DFT results

## cubic tungsten (space group Im-3m), N atom adsorption on the (110) surface, (5 4 -1) vicinal without reconstruction, 11.6 Å wide terraces separated by steps running along [1-11], step-bound N with bonds to 1 edge W and 2 terrace W, N–N spacing 8.2 Å along the step
PBEsol results
Δz above the unrelaxed step-edge atoms: 1.06 Å
lateral distance from the unrelaxed step edge (positive towards the lower terrace): -1.66 Å
nearest N–W separation: 1.97 Å